Formula  Case  Theory  Remark  σ_max (total electron-impact ionization) [Å²]
gaseous Al(C5Me5)Me  name: methyl(pentamethylcyclopentadienyl)aluminium  binary-encounter-Bethe (BEB) theory on Hartree-Fock orbitals with an ωB97M-V threshold  this method missed its lab check  30.3